Calculated properties

Q: What does r2SCAN+rVV10 give for KCu2IBrCl (P21/m)?
A: The n-type DOS effective mass is 0.39 m_0, the conduction band effective density of states Nc at room temperature is 6.1e+18 cm⁻³, the energy separation to the next conduction band is 1.19 eV, the valence-band hole effective mass is 5.1 m_0, the hole DOS effective mass is 5.7 m_0 and the effective valence band density of states (300 K) is 3.4e+20 cm⁻³.

Q: What does r2SCAN+rVV10 give for C20H11F2NO2 (P-1, no. 2)?
A: The n-type DOS effective mass is 12 m_0, the conduction band effective density of states Nc at room temperature is 1e+21 cm⁻³, the energy separation to the next conduction band is 0.09 eV, the valence-band hole effective mass is 9.2 m_0, the hole DOS effective mass is 6.7 m_0 and the effective valence band density of states (300 K) is 4.4e+20 cm⁻³.

Task: estimate the r2SCAN+U+rVV10 result for InSnVBr6 (P312, no. 149).
Answer: n-type DOS effective mass 4.1 m_0, conduction band effective density of states Nc at room temperature 2.1e+20 cm⁻³, spacing of the two lowest conduction bands in the spin channel of the CBM 2.22 eV, valence-band hole effective mass 1.1 m_0, hole DOS effective mass 1.0 m_0 and effective valence band density of states (300 K) 2.6e+19 cm⁻³

Task: estimate the r2SCAN+U result for La4FeGa3O12 (P-1, no. 2).
Answer: n-type DOS effective mass 10 m_0, conduction band effective density of states Nc at room temperature 8.3e+20 cm⁻³, spacing of the two lowest conduction bands in the spin channel of the CBM 0.04 eV, valence-band hole effective mass 2.1 m_0, hole DOS effective mass 4.2 m_0 and effective valence band density of states (300 K) 2.2e+20 cm⁻³

Q: What does r2SCAN meta-GGA give for KNaCdO2 (C2/m)?
A: The n-type DOS effective mass is 0.40 m_0, the conduction band effective density of states Nc at room temperature is 6.3e+18 cm⁻³, the energy separation to the next conduction band is 1.74 eV, the valence-band hole effective mass is 2.9 m_0, the hole DOS effective mass is 5.7 m_0 and the effective valence band density of states (300 K) is 3.4e+20 cm⁻³.

Q: What does r2SCAN meta-GGA give for BaIrO5 (P-1, no. 2)?
A: The n-type DOS effective mass is 3.2 m_0, the conduction band effective density of states Nc at room temperature is 1.4e+20 cm⁻³, the spacing of the two lowest conduction bands in the spin channel of the CBM is 0.03 eV, the valence-band hole effective mass is 1.6 m_0, the hole DOS effective mass is 4.1 m_0 and the effective valence band density of states (300 K) is 2.1e+20 cm⁻³.

Task: estimate the r2SCAN+rVV10 result for NH4Au(SCN)2 (C2/c, no. 15).
Answer: n-type DOS effective mass 3.1 m_0, conduction band effective density of states Nc at room temperature 1.4e+20 cm⁻³, energy separation to the next conduction band 0.08 eV, valence-band hole effective mass 0.64 m_0, hole DOS effective mass 1.2 m_0 and effective valence band density of states (300 K) 3.2e+19 cm⁻³

Q: What does r2SCAN meta-GGA give for KHg(SCN)3 (P21/m, no. 11)?
A: The n-type DOS effective mass is 1.5 m_0, the conduction band effective density of states Nc at room temperature is 4.7e+19 cm⁻³, the energy separation to the next conduction band is 0.43 eV, the valence-band hole effective mass is 2.9 m_0, the hole DOS effective mass is 2.8 m_0 and the effective valence band density of states (300 K) is 1.2e+20 cm⁻³.

Q: What does r2SCAN meta-GGA give for CaRh2TeO6 (R3, no. 146)?
A: The n-type DOS effective mass is 2.3 m_0, the conduction band effective density of states Nc at room temperature is 8.7e+19 cm⁻³, the energy separation to the next conduction band is 0.00 eV, the valence-band hole effective mass is 3.6 m_0, the hole DOS effective mass is 13 m_0 and the effective valence band density of states (300 K) is 1.2e+21 cm⁻³.

Task: estimate the r2SCAN meta-GGA result for Bi3AuO6 (P2/m, no. 10).
Answer: n-type DOS effective mass 1.5 m_0, conduction band effective density of states Nc at room temperature 4.4e+19 cm⁻³, energy separation to the next conduction band 1.58 eV, valence-band hole effective mass 2.0 m_0, hole DOS effective mass 5.4 m_0 and effective valence band density of states (300 K) 3.1e+20 cm⁻³

Task: estimate the r2SCAN meta-GGA result for Ba2GdSbO6 (R-3, no. 148).
Answer: n-type DOS effective mass 0.25 m_0, conduction band effective density of states Nc at room temperature 3.1e+18 cm⁻³, spacing of the two lowest conduction bands in the spin channel of the CBM 0.64 eV, energy of the opposite-spin conduction band minimum above the CBM 0.19 eV, valence-band hole effective mass 2.2 m_0 and hole DOS effective mass 6.0 m_0

Q: What does r2SCAN+U give for Li4FeRuO6 (C2, no. 5)?
A: The n-type DOS effective mass is 9.0 m_0, the conduction band effective density of states Nc at room temperature is 6.8e+20 cm⁻³, the spacing of the two lowest conduction bands in the spin channel of the CBM is 0.24 eV, the valence-band hole effective mass is 5.9 m_0, the hole DOS effective mass is 8.7 m_0 and the effective valence band density of states (300 K) is 6.5e+20 cm⁻³.

Task: estimate the r2SCAN+rVV10 result for C8H2N10O9 (Fdd2, no. 43).
Answer: n-type DOS effective mass 7.0 m_0, conduction band effective density of states Nc at room temperature 4.6e+20 cm⁻³, energy separation to the next conduction band 0.00 eV, valence-band hole effective mass 11 m_0, hole DOS effective mass 15 m_0 and effective valence band density of states (300 K) 1.5e+21 cm⁻³

Q: What does r2SCAN+rVV10 give for C4H12O6P2 (P-1, no. 2)?
A: The n-type DOS effective mass is 1.2 m_0, the conduction band effective density of states Nc at room temperature is 3.2e+19 cm⁻³, the energy separation to the next conduction band is 0.89 eV, the valence-band hole effective mass is 3.3 m_0, the hole DOS effective mass is 3.1 m_0 and the effective valence band density of states (300 K) is 1.4e+20 cm⁻³.

Q: What does r2SCAN+rVV10 give for KTl3U2Te6 (C2/m)?
A: The n-type DOS effective mass is 7.5 m_0, the conduction band effective density of states Nc at room temperature is 5.2e+20 cm⁻³, the spacing of the two lowest conduction bands in the spin channel of the CBM is 0.25 eV, the valence-band hole effective mass is 2.2 m_0, the hole DOS effective mass is 3.7 m_0 and the effective valence band density of states (300 K) is 1.8e+20 cm⁻³.

Task: estimate the r2SCAN+rVV10 result for Tl3PrTm2Se6 (C2/m, no. 12).
Answer: n-type DOS effective mass 3.6 m_0, conduction band effective density of states Nc at room temperature 1.7e+20 cm⁻³, energy separation to the next conduction band 0.03 eV, valence-band hole effective mass 0.28 m_0, hole DOS effective mass 0.31 m_0 and effective valence band density of states (300 K) 4.2e+18 cm⁻³

Task: estimate the r2SCAN+rVV10 result for FrBaSbS4 (P21/m, no. 11).
Answer: n-type DOS effective mass 0.79 m_0, conduction band effective density of states Nc at room temperature 1.8e+19 cm⁻³, energy separation to the next conduction band 0.18 eV, valence-band hole effective mass 0.99 m_0, hole DOS effective mass 3.5 m_0 and effective valence band density of states (300 K) 1.7e+20 cm⁻³

Task: estimate the r2SCAN+U result for TlNiInF6 (P312, no. 149).
Answer: n-type DOS effective mass 0.40 m_0, conduction band effective density of states Nc at room temperature 6.4e+18 cm⁻³, spacing of the two lowest conduction bands in the spin channel of the CBM 0.63 eV, energy of the opposite-spin conduction band minimum above the CBM 0.06 eV, valence-band hole effective mass 1.8 m_0 and hole DOS effective mass 1.7 m_0

Task: estimate the r2SCAN+U result for NiSnO3 (R3c).
Answer: n-type DOS effective mass 0.29 m_0, conduction band effective density of states Nc at room temperature 3.9e+18 cm⁻³, spacing of the two lowest conduction bands in the spin channel of the CBM 2.30 eV, valence-band hole effective mass 6.0 m_0, hole DOS effective mass 15 m_0 and effective valence band density of states (300 K) 1.4e+21 cm⁻³

Task: estimate the r2SCAN+rVV10 result for Cs2Se3 (Cmc21, no. 36).
Answer: n-type DOS effective mass 0.78 m_0, conduction band effective density of states Nc at room temperature 1.7e+19 cm⁻³, energy separation to the next conduction band 1.12 eV, valence-band hole effective mass 3.5 m_0, hole DOS effective mass 4.8 m_0 and effective valence band density of states (300 K) 2.6e+20 cm⁻³

Task: estimate the r2SCAN meta-GGA result for Na2Sc2TiS6 (C2/m, no. 12).
Answer: n-type DOS effective mass 3.3 m_0, conduction band effective density of states Nc at room temperature 1.5e+20 cm⁻³, energy separation to the next conduction band 0.06 eV, valence-band hole effective mass 0.61 m_0, hole DOS effective mass 1.4 m_0 and effective valence band density of states (300 K) 4e+19 cm⁻³

Q: What does r2SCAN+U give for Sr3CoTaO7 (Aea2, no. 41)?
A: The n-type DOS effective mass is 1.3 m_0, the conduction band effective density of states Nc at room temperature is 3.8e+19 cm⁻³, the spacing of the two lowest conduction bands in the spin channel of the CBM is 0.10 eV, the valence-band hole effective mass is 0.94 m_0, the hole DOS effective mass is 2.7 m_0 and the effective valence band density of states (300 K) is 1.1e+20 cm⁻³.

Task: estimate the r2SCAN+rVV10 result for Cs2HgSb4S8 (P-1, no. 2).
Answer: n-type DOS effective mass 1.6 m_0, conduction band effective density of states Nc at room temperature 5.2e+19 cm⁻³, energy separation to the next conduction band 0.18 eV, valence-band hole effective mass 2.1 m_0, hole DOS effective mass 3.7 m_0 and effective valence band density of states (300 K) 1.8e+20 cm⁻³

Q: What does r2SCAN+rVV10 give for CsKZrCl6 (P-31c)?
A: The n-type DOS effective mass is 12 m_0, the conduction band effective density of states Nc at room temperature is 9.9e+20 cm⁻³, the energy separation to the next conduction band is 0.00 eV, the valence-band hole effective mass is 21 m_0, the hole DOS effective mass is 19 m_0 and the effective valence band density of states (300 K) is 2.1e+21 cm⁻³.

Task: estimate the r2SCAN meta-GGA result for KBaRhH6 (F-43m, no. 216).
Answer: n-type DOS effective mass 1.6 m_0, conduction band effective density of states Nc at room temperature 5.1e+19 cm⁻³, energy separation to the next conduction band 2.07 eV, valence-band hole effective mass 29 m_0, hole DOS effective mass 37 m_0 and effective valence band density of states (300 K) 5.7e+21 cm⁻³

Task: estimate the r2SCAN+rVV10 result for AgInHfTe3 (P21/m, no. 11).
Answer: n-type DOS effective mass 1.3 m_0, conduction band effective density of states Nc at room temperature 3.8e+19 cm⁻³, energy separation to the next conduction band 0.09 eV, valence-band hole effective mass 0.52 m_0, hole DOS effective mass 1.0 m_0 and effective valence band density of states (300 K) 2.6e+19 cm⁻³

Q: What does r2SCAN meta-GGA give for Na3In3SnO8 (R-3m, no. 166)?
A: The n-type DOS effective mass is 0.33 m_0, the conduction band effective density of states Nc at room temperature is 4.7e+18 cm⁻³, the energy separation to the next conduction band is 3.76 eV, the valence-band hole effective mass is 4.3 m_0, the hole DOS effective mass is 12 m_0 and the effective valence band density of states (300 K) is 1e+21 cm⁻³.

Q: What does r2SCAN meta-GGA give for LiMnSc4S8 (Cm, no. 8)?
A: The n-type DOS effective mass is 1.6 m_0, the conduction band effective density of states Nc at room temperature is 5.1e+19 cm⁻³, the spacing of the two lowest conduction bands in the spin channel of the CBM is 1.52 eV, the energy of the opposite-spin conduction band minimum above the CBM is 0.93 eV, the valence-band hole effective mass is 1.5 m_0 and the hole DOS effective mass is 1.1 m_0.

Q: What does r2SCAN meta-GGA give for Ba2AmZrO6 (P4/mmm, no. 123)?
A: The n-type DOS effective mass is 9.4 m_0, the conduction band effective density of states Nc at room temperature is 7.3e+20 cm⁻³, the spacing of the two lowest conduction bands in the spin channel of the CBM is 0.02 eV, the valence-band hole effective mass is 1.0 m_0, the hole DOS effective mass is 3.0 m_0 and the effective valence band density of states (300 K) is 1.3e+20 cm⁻³.

Task: estimate the r2SCAN+rVV10 result for Na2PbHgCl6 (R3, no. 146).
Answer: n-type DOS effective mass 2.6 m_0, conduction band effective density of states Nc at room temperature 1e+20 cm⁻³, energy separation to the next conduction band 1.98 eV, valence-band hole effective mass 1.9 m_0, hole DOS effective mass 4.6 m_0 and effective valence band density of states (300 K) 2.4e+20 cm⁻³

Task: estimate the r2SCAN+U result for LiCa2Mn2Si5O14(OH) (P-1, no. 2).
Answer: n-type DOS effective mass 0.47 m_0, conduction band effective density of states Nc at room temperature 8.1e+18 cm⁻³, spacing of the two lowest conduction bands in the spin channel of the CBM 0.93 eV, hole DOS effective mass 18 m_0, effective valence band density of states (300 K) 1.9e+21 cm⁻³ and VB1–VB2 splitting in the spin channel of the VBM 0.00 eV

Task: estimate the r2SCAN meta-GGA result for La2S6O21 (P-1, no. 2).
Answer: n-type DOS effective mass 43 m_0, conduction band effective density of states Nc at room temperature 7.1e+21 cm⁻³, energy separation to the next conduction band 0.01 eV, hole DOS effective mass 18 m_0, effective valence band density of states (300 K) 2e+21 cm⁻³ and energy separation between the two highest valence bands 0.00 eV